DFT results

Calculations on La₃IrAu [Pnma, orthorhombic] with r2SCAN yield an Au 5d orbital occupancy per atom of 9.6 and an occupied Au 5d band center relative to the Fermi level of -4.96 eV.
With r2SCAN, we obtain for TaCoCuGa [F4̄3m, cubic] a Ta 5d orbital occupancy per atom of 4.2, a normalized first moment of the occupied Ta 5d projected density of states about the VBM of -2.94 eV, a Co 3d orbital occupancy per atom of 7.9, a normalized first moment of the occupied Co 3d projected density of states about the VBM of -1.95 eV, a Cu 3d orbital occupancy per atom of 9.6 and a normalized first moment of the occupied Cu 3d projected density of states about the VBM of -3.84 eV.
With r2SCAN, we obtain for NaCuTiS₃ [Pnma, orthorhombic] a Cu 3d orbital occupancy per atom of 9.6, a normalized first moment of the occupied Cu 3d projected density of states about the VBM of -2.83 eV, a Ti 3d orbital occupancy per atom of 2.6, a normalized first moment of the occupied Ti 3d projected density of states about the VBM of -3.33 eV, a S 3p orbital occupancy per atom of 4.8 and a normalized first moment of the occupied S 3p projected density of states about the VBM of -3.41 eV.
Calculations on BaSr₈Au₄ [C2/m, monoclinic] with r2SCAN yield a Ba 5p orbital occupancy per atom of 6.0, an occupied Ba 5p band center relative to the Fermi level of -15.03 eV, an Au 5d orbital occupancy per atom of 9.9 and an occupied Au 5d band center relative to the Fermi level of -4.92 eV.